DFT results

| compound | symmetry | system | method | result |
|---|---|---|---|---|
| cubic copper (Cu) | Fm-3m | substitutional Mo-Ti pair (both on Cu sites), 108-site supercell, 2.49 Å apart, on lattice sites 2.53 Å apart, sharing 4 host neighbours | r2SCAN meta-GGA | excess relaxation volume of the pair over the two separated defects combined 0.2 Å^3; largest displacement among the host lattice atoms 0.10 Å; Mo Bader charge 0.34 e; closest Mo-Cu contact 2.57 Å; distance of the molybdenum atom from its nominal lattice position 0.01 Å; Ti Bader charge 1.31 e |
| cubic cobalt (Co) | Fm-3m | pair of nitrogen and oxygen interstitials, 108-site supercell, 3.65 Å apart, sharing 1 host neighbour, N beside 6 Co, O beside 6 Co | r2SCAN meta-GGA | excess relaxation volume of the pair over the two separated defects combined -0.3 Å^3; largest displacement among the host lattice atoms 0.23 Å; N Bader charge -1.21 e; closest N-Co contact 1.80 Å; O Bader charge -1.16 e; closest O-Co contact 1.85 Å |
| cubic molybdenum (Mo) | Im-3m | pair of boron and carbon interstitials, 108-site supercell, 2.87 Å apart, sharing 2 host neighbours, B beside 6 Mo, C beside 6 Mo | r2SCAN meta-GGA | excess relaxation volume of the pair over the two separated defects combined -0.8 Å^3; largest displacement among the host lattice atoms 0.46 Å; B Bader charge -0.97 e; closest B-Mo contact 2.00 Å; C Bader charge -1.46 e; closest C-Mo contact 1.97 Å |